Computed values

Q: What does optB88-vdW//rev-vdW-DF2 give for dissociation of adsorbed CH3CH(CH3)NCHCH into CH3C(CH3)NCHCH* and H* on Al-terminated NiAl(100) (remark: not checked against measurements)?
A: The reaction energy (each species adsorbed separately) is 0.24 eV.

Task: estimate the DD-PBE0 on HSE06 geometries result for a W(Hf)-V(O) pair in monoclinic HfO2 (charge +1, spin 1/2, on the O site with 4 Hf at a mean 2.20 Å, about C1 symmetry, nucleus: W with 6 O at 1.94 to 2.21 Å, part of the defect and with the most spin).
Answer: net spin on the atom (in its Voronoi cell) 0.838 electrons